Computed values

Fe2Ni2Ga (R-3m); r2SCAN meta-GGA; volume: 11.7 Å³ per atom
Mn$_2$SrCsBr$_8$ (P$\bar{3}$); r2SCAN+U+rVV10; electronic density of states at the Fermi level N(E$_F$): 0.79 per eV per atom
AlTlGeO$_4$ (P31c); r2SCAN meta-GGA; ΔH$_f$: -2.15 eV/atom
CoZr$_4$P (P4/mcc); r2SCAN meta-GGA; Drude plasma frequency: 2.73 eV; square root of the mean-square Fermi velocity: 2.53 ×10⁵ m/s; figure of merit ρ$_{0λ}$: 18.8 ×10⁻¹⁶ Ω m²; min. plasma freq.: 2.34 eV; Drude plasma energy (maximum over directions): 3.39 eV; resistivity × MFP along the best axis: 13.6 ×10⁻¹⁶ Ω m²
VAlLi$_2$O$_4$ (P$\bar{1}$); r2SCAN+U; m$_h$* at 2° from [011]: 5.5 mₑ; m$_h$* at 6° from [11$\bar{1}$]: 29 mₑ
Zn4MnSe5 (R3m); r2SCAN meta-GGA; ⟨q$_{Bader}$⟩(Zn): 0.83 e; ⟨q$_{Bader}$⟩(Mn): 1.12 e; ⟨q$_{Bader}$⟩(Se): -0.89 e
PtRhS4 (C2/m); r2SCAN+rVV10; N(E$_F$) including spin-orbit coupling: 0.27 per eV per atom; SOC-corrected cohesive energy: 4.36 eV/atom
Sn$_3$Pd$_2$Ba (C2/m); r2SCAN meta-GGA; nearest-neighbour bond length d(Pd–Sn): 2.70 Å; nearest-neighbour bond length d(Ba–Pd): 3.36 Å; nearest-neighbour bond length d(Ba–Sn): 3.48 Å
Ga$_2$Ni$_4$La$_2$Ba (C2/m); r2SCAN meta-GGA; lightness (L*): 77; CIE a*: 1; b* coordinate in CIELAB colour space: 0.00; C*: 1
CuPtSc (Cmcm); r2SCAN meta-GGA; electronic density of states at the Fermi level N(E$_F$): 0.41 per eV per atom
AgCsH$_2$Cl$_4$ (I222); r2SCAN+rVV10; E_above_hull: 46 meV per atom; atomization energy per atom: 2.79 eV/atom; crystallographic density D$_x$: 3.17 g cm⁻³
CuGdSi (P6$_3$/mmc), Gd-155 Mossbauer data; r2SCAN meta-GGA; Gd Mössbauer isomer shift with respect to a source in SmPd$_3$: 0.48 mm/s; Gd quadrupole interaction eQV_zz: -1.37 mm/s; EFG tensor eigenvalue V$_{zz}$ for Gd: -3.12 ×10²¹ V/m²; asymmetry parameter of the electric field gradient at Gd: 0.00